With WC, we obtain for intermetallic ZrTiPdIn (110) in P4mm, no. 99 (12.8 Å thick film) (remark: doubtful: it includes the strain energy of another functional's geometry) a surface energy of 1.5 J/m^2.
Calculations on a neutral vacant Pt site (Va(Pt)) (next to 4 Ag and 8 Pt) in intermetallic ZrPt₆Ag in P4/mmm, no. 123 (supercell of 32 atoms) with HSE06 yield a density of states within about 0.4 eV of the Fermi energy of 0.612 states/eV per atom.
With r2SCAN, we obtain for Hf incorporated on the Y sublattice (Hf(Y)) in yttrium nickel boride YNi₅B₂ in Immm, no. 71 (on 1 of 4 sublattice sites) a density of states within about 0.4 eV of the Fermi energy of 0.504 states/eV per atom.
With HSE06, we obtain for a (100) slab of IrSi (iridium monosilicide) in P2₁/c, no. 14 (16.8 Å thick film) (remark: doubtful: it includes the strain energy of another functional's geometry) a surface energy of 1.9 J/m^2.
Calculations on the samarium rhodium germanide SmRh₂Ge₂ in I4/mmm, no. 139 with HISS yield a density of states within about 0.2 eV of the Fermi energy of 0.269 states/eV per atom, a spin polarization near the Fermi level of 22.77 % and a maximum spin magnetic moment on a single atom of 5.860 μ_B.
Calculations on a neutral vacant Nb site (Va(Nb)) (15-fold site) in niobium aluminum carbide Nb₃AlC in Cmcm, no. 63 (supercell of 30 atoms) with r2SCAN yield a largest host-atom relaxation distance of 0.243 angstrom.
Calculations on Ni incorporated on the Ti sublattice (Ni(Ti)) in intermetallic TiAu₄ in C2/m, no. 12 (on 1 of 6 sublattice sites) with r2SCAN yield a substitutional energy of 1.9 eV.
Calculations on In incorporated on the Mg sublattice (In(Mg)) in intermetallic MgTaPd₆ in P4/mmm, no. 123 (on 1 of 4 sublattice sites) with TM (remark: doubtful: it includes the strain energy of another functional's geometry) yield a substitutional energy of -0.3 eV.